Simulation summary

With r²SCAN, we obtain for an In atom (bonded to 5 O; 3.46 Å from the defect) at interstitial H (charge -1; as H on metal; nearest metals Ga at 1.6 Å, Zn at 2.7 Å, Ga at 3.1 Å, Ga at 3.2 Å and Zn at 3.3 Å) in amorphous In-Ga-Zn oxide (In:Ga:Zn = 1:4:1) (remark: such values missed their lab check, which had only other elements; a learned potential made the glass; usually not the lowest form at this charge) a quadrupole coupling C_Q of ¹¹⁵In of -253 MHz and a field-gradient asymmetry η of 0.86. Calculations on an In atom (bonded to 6 O; 3.96 Å from the defect) at an O vacancy (charge +2; the missing O was bonded to 1 In and 2 Ga; nearest metals Ga at 2.1 Å, In at 2.2 Å, Ga at 2.6 Å, Ga at 2.8 Å and In at 3.6 Å) in amorphous oxide of In and Ga in the atomic ratio 2:1 with r²SCAN (remark: such values missed their lab check, which had only other elements; a learned potential made the glass; includes a lasting rearrangement of the glass) yield a quadrupole coupling C_Q of ¹¹⁵In of -178 MHz and a field-gradient asymmetry η of 0.18. With LAK on r²SCAN geometries, we obtain for an In atom (bonded to 5 O at 2.05 to 2.39 Å) in amorphous oxide of In and Zn in the atomic ratio 5:1 (defect-free, melt-quenched sample 3) (remark: such values missed their lab check, which had only other elements; a learned potential made the glass) a quadrupole coupling C_Q of ¹¹⁵In of -322 MHz. Calculations on an In atom (bonded to 5 O; 2.64 Å from the defect) at an O vacancy with one H 3.7 Å away (charge -1; as H on metal; the missing O was bonded to 1 In, 1 Ga and 1 Zn; the metals nearest to the vacant site are In at 2.2 Å, In at 2.6 Å, Ga at 3.3 Å, Zn at 3.6 Å and Ga at 3.8 Å) in amorphous 2:1:1 indium-gallium-zinc oxide with r²SCAN (remark: such values missed their lab check, which had only other elements; a learned potential made the glass; it may ionize in a larger cell; metals trap two of the electrons, and in HSE06 such forms are almost never as stable as charge +1; includes a lasting rearrangement of the glass) yield a quadrupole coupling C_Q of ¹¹⁵In of -245 MHz and a field-gradient asymmetry η of 0.56. Calculations on an In atom (bonded to 5 O; to 6 O without the defect; 3.55 Å from the defect) at interstitial H (charge -1; as a hydroxyl; nearest metals Zn at 2.5 Å, In at 2.7 Å, Zn at 2.7 Å, Zn at 2.8 Å and In at 3.1 Å) in amorphous 2:1:3 indium-gallium-zinc oxide with r²SCAN (remark: such values missed their lab check, which had only other elements; a learned potential made the glass; metals trap two of the electrons, and in HSE06 such forms are almost never as stable as charge +1; includes a lasting rearrangement of the glass; the sign means little, as η is near 1) yield a quadrupole coupling C_Q of ¹¹⁵In of -222 MHz and a field-gradient asymmetry η of 0.90. Calculations on an In atom (bonded to 5 O; 2.90 Å from the defect) at an O vacancy with one H 2.9 Å away (charge -1; as H on metal; the missing O was bonded to 1 In and 3 Zn; the metals nearest to the vacant site are Zn at 1.5 Å, Zn at 1.6 Å, Zn at 1.9 Å, In at 2.7 Å and In at 2.9 Å) in amorphous oxide of In and Zn in the atomic ratio 1:2 with r²SCAN (remark: such values missed their lab check, which had only other elements; a learned potential made the glass; metals trap two of the electrons, and in HSE06 such forms are almost never as stable as charge +1) yield a quadrupole coupling C_Q of ¹¹⁵In of 178 MHz and a field-gradient asymmetry η of 0.28. Calculations on an In atom (bonded to 5 O; 3.75 Å from the defect) at interstitial H (charge -1; as a hydroxyl; nearest metals In at 2.7 Å, In at 2.8 Å, Zn at 2.9 Å, In at 3.2 Å and In at 3.3 Å) in amorphous 10:1:1 indium-gallium-zinc oxide with LAK on r²SCAN geometries (remark: such values missed their lab check, which had only other elements; a learned potential made the glass; it may ionize in a larger cell; metals trap two of the electrons, and in HSE06 such forms are almost never as stable as charge +1) yield a quadrupole coupling C_Q of ¹¹⁵In of -194 MHz. Calculations on an In atom (bonded to 4 O; 3.79 Å from the defect) at an O vacancy holding two H (charge +2; as one H on metal and a hydroxyl; the missing O was bonded to 3 In and 1 Zn; nearest metals Zn at 1.8 Å, In at 2.2 Å, In at 2.3 Å, In at 2.8 Å and In at 3.0 Å) in amorphous oxide of In and Zn in the atomic ratio 1:1 with HSE06 on r²SCAN geometries (remark: such values missed their lab check, which had only other elements; a learned potential made the glass) yield a quadrupole coupling C_Q of ¹¹⁵In of 333 MHz. With HSE06 on r²SCAN geometries, we obtain for an In atom (bonded to 5 O; to 6 O without the defect; 3.96 Å from the defect) at an O vacancy with one H 4.0 Å away (charge -1; as H on metal; the missing O was bonded to 2 In and 1 Ga; the metals nearest to the vacant site are Zn at 1.7 Å, In at 2.0 Å, In at 2.5 Å, Zn at 3.0 Å and Ga at 3.5 Å) in a-InGaZnO4 cooled at a rate of 270 × 10¹² K/s (remark: such values missed their lab check, which had only other elements; a learned potential made the glass; it may ionize in a larger cell; metals trap two of the electrons, and in HSE06 such forms are almost never as stable as charge +1) a quadrupole coupling C_Q of ¹¹⁵In of -114 MHz. With r²SCAN, we obtain for an In atom (bonded to 5 O; 3.10 Å from the defect) at an O vacancy holding two H (charge +2; as one H on metal and a hydroxyl; the missing O was bonded to 4 Zn; nearest metals Zn at 1.7 Å, Zn at 2.0 Å, Zn at 2.2 Å, Zn at 2.6 Å and In at 3.1 Å) in amorphous oxide of In and Zn in the atomic ratio 1:5 (remark: such values missed their lab check, which had only other elements; a learned potential made the glass; includes a lasting rearrangement of the glass) a quadrupole coupling C_Q of ¹¹⁵In of -207 MHz and a field-gradient asymmetry η of 0.48. With r²SCAN, we obtain for an In atom (bonded to 6 O; 2.69 Å from the defect) at interstitial H (charge +1; as a hydroxyl; nearest metals In at 2.4 Å, In at 2.7 Å, In at 2.7 Å, In at 2.8 Å and In at 2.8 Å) in amorphous In2O3 (remark: such values missed their lab check, which had only other elements; a learned potential made the glass) a quadrupole coupling C_Q of ¹¹⁵In of -173 MHz and a field-gradient asymmetry η of 0.85. Calculations on an In atom (bonded to 5 O; to 6 O without the defect; 2.63 Å from the defect) at an O vacancy holding two H (charge 0; as two H on metals; the missing O was bonded to 4 In; nearest metals In at 1.9 Å, In at 2.1 Å, In at 2.4 Å, In at 2.6 Å and In at 3.4 Å) in amorphous oxide of In and Zn in the atomic ratio 2:1 with r²SCAN (remark: such values missed their lab check, which had only other elements; a learned potential made the glass; the sign means little, as η is near 1) yield a quadrupole coupling C_Q of ¹¹⁵In of 198 MHz and a field-gradient asymmetry η of 0.97.